At the r²SCAN level, an O atom (bonded to 3 In at 2.11 to 2.17 Å) in amorphous phase of In-Ga-Zn-O with 10:1:1 cation stoichiometry (defect-free, quenched sample 7) (remark: such values missed their lab check; a learned potential made the glass; the sign means little, as η is near 1) shows a quadrupole coupling C_Q of ¹⁷O of 2.02 MHz and a field-gradient asymmetry η of 0.97. At the HSE level, P on In's site next to P on In's site in zinc-blende InP [F-43m] (in its lowest form at each charge) shows a lowest principal value of the elastic dipole (positive if it expands the crystal) (charge +2, Fermi level at the valence band top) of -18.8 eV, a middle principal value of the elastic dipole (positive if it expands the crystal) (charge +2, Fermi level at the valence band top) of -17.9 eV and a highest principal value of the elastic dipole (positive if it expands the crystal) (charge +2, Fermi level at the valence band top) of 0.8 eV. At the transition-state theory on r2SCAN+rVV10 level, the reaction Ga(CH3)3(g) + H* → Ga(CH3)2* + CH4(g) (exchange with a surface group; the two bonds swap partners) at a surface Ge atom next to Ge on H-covered Si(001)-2×1 (2.36 nm² cell) (remark: not checked against measurements) shows a log10 of the rate constant of crossing the barrier in s⁻¹ (from the adsorbed state, 800 °C) of 7.9 and a log10 of the rate constant of crossing the barrier in s⁻¹ (from the adsorbed state, 1000 °C) of 8.5. At the r2SCAN+rVV10 level, HCl-exposed a-HfO2 (initially 6.7 OH/nm²), HCl uptake 1.7 nm⁻² (1.20 nm² cell) (remark: a rebuilt layer, which a real surface needn't reach; one patch of a glass that a learned potential made) shows a mean Cl-Hf bond length (added Cl bonded to 1 Hf) of 2.518 Å.